We ran DFT-r2SCAN on a 2D sheet of ordered In₀.₇₅Ga₀.₂₅Se₀.₇₅S₀.₂₅ (remark: doubtful) and found that its electron affinity is 4.3 eV.